[r2SCAN+rVV10//rev-vdW-DF2] WBr adsorbed on Si-terminated tetragonal WSi2(112) precovered with 14.5 Si per nm², 1.24 nm² cell (remark: the same calculation in rev-vdW-DF2 missed its lab check on clean surfaces; the surface itself rearranges; the layer rearranges into a lower form than its reference; the search may have missed a lower arrangement of the layer): formation energy with W(s), HBr(g) and H2(g) as reference states = -0.91 eV, coverage-induced change in adsorption energy from the clean surface (positive if weaker) = 0.35 eV
[DFT-r2SCAN] (O2)_i in a-InZnO (In:Zn = 1:3), at a site beside a void where it rests at charge 0 as a triplet O2 molecule, with O bonded to Zn at 2.45 Å, In at 2.46 Å, and O bonded to Zn at 2.34 Å, Fermi level at the conduction band minimum, against O2 gas (remark: a learned potential made the glass; not checked against measurements, and a related check on crystals missed; without dispersion; one site in one model): E^f (q = -1) = 0.30 eV
[DD-PBE0] one absorbed water molecule (undissociated or split into a hydroxyl pair) in an amorphous oxide with cation ratio In:Ga:Zn = 1:2:1, at a site beside a void where it rests at charge 0 as two hydroxyls, with O bonded to Ga at 1.96 Å, Ga at 1.98 Å, and O bonded to In at 2.22 Å, In at 2.27 Å, In at 2.28 Å, Fermi level at the conduction band minimum, against water vapour (remark: a learned potential made the glass; not checked against measurements, and a related check on crystals missed; without dispersion; one site in one model): E^f (q = 0) = -1.52 eV
[DFT-r2SCAN] interstitial H near the interface of orthorhombic HfO2(100) on amorphous SiO2, 0.7 Å into the amorphous SiO2 from interface 1, bonded to 1 O at charge +1, bonded to 1 Si at charge -1, Fermi level at the VBM of orthorhombic HfO2, against H2 molecules (remark: one site in one model; not checked against measurements): defect formation energy E_f for q = +1 = -3.00 eV, defect formation energy E_f for q = -1 = 3.40 eV